Computed values

Formula, Space group, Case, Theory, Lowest Γ-point phonon frequency excluding acoustic modes (imaginary reported as negative) [cm⁻¹]
CaGeN, No. 129, +2% [001] uniaxial strain, HISS, 134.8
NaAgAl2S4, No. 82, ε_biax = +1% in the (001) plane, HISS, 65.25
ZrV2S2Se4, No. 5, -, r2SCAN+rVV10, 86.88
ScCuSn, No. 186, -, PBEsol, 99.42